First-principles data

- Sn2Ru4FeMn in P4/mmm: DFT-r2SCAN heat of formation -0.15 eV/atom
- (NO2)Zr2(AsO4)F6 in I41md: DFT-r2SCAN heat of formation -2.47 eV/atom
- Zr2VAl3 in P63/mmc: DFT-r2SCAN shear modulus μ 91 GPa, E 218 GPa
- VPd2Ge in P6_3/mmc: DFT-r2SCAN net spin moment 0.00 Bohr magnetons per atom
- Cu2Mo2O5 in Pmma: DFT-r2SCAN net spin moment 0.00 Bohr magnetons per atom
- BaMg2Te3 in Cc: DFT-r2SCAN heat of formation -1.38 eV/atom
- ZrF2 in P63/mmc, (0001) surface: r²SCAN+rVV10 surface energy per unit area 0.17 J m⁻²
- Be2Cu2GeO5 in P2_1/m: DFT-r2SCAN net spin moment 0.00 Bohr magnetons per atom